V6Ga2C (I4/mmm, tetragonal) | DFT (LDA) (remark: doubtful: it includes the strain energy of another functional's geometry) | formation energy from the elements -0.3 eV atom⁻¹
La3CuSiSe7 (P6_3, hexagonal) | DFT (PBEsol) | formation energy from the elements -1.5 eV atom⁻¹
Mo3Rh4Co (Cmm2, orthorhombic) | OFR2 | formation energy from the elements 0.0 eV atom⁻¹
Fe2PtPdNi4 (P4/mmm, tetragonal) | SevenNet-0 (machine-learned potential) | formation energy from the elements 0.0 eV atom⁻¹
TaV3Pd4 (Pmm2, orthorhombic) | DFT (r2SCAN) | formation energy from the elements -0.2 eV atom⁻¹
Sn2Si3 (Imma, orthorhombic) | DFT (r2SCAN) | formation energy from the elements 0.2 eV atom⁻¹
Ba2MgN6C6O6 (R-3, rhombohedral) | hybrid DFT (HSE06) | formation energy from the elements -1.3 eV atom⁻¹
Y4AlBi5 (I4/m, tetragonal) | PET-OMAD-S (machine-learned potential) | formation energy from the elements -0.7 eV atom⁻¹